Formula	Symmetry	Functional	Result
Al1 Bi1 O3	Cmcm, orthorhombic	HSE06	optical dielectric constant 5.18; wavenumber of the lowest optical phonon at the Γ point -194 1/cm; highest Γ-point phonon frequency including LO–TO splitting 801 1/cm
CaLa4Ti4O15	P-3c1	r²SCAN	optical dielectric constant 5.51; wavenumber of the lowest optical phonon at the Γ point 38 1/cm; highest Γ-point phonon frequency including LO–TO splitting 780 1/cm; mean polar phonon frequency 98 1/cm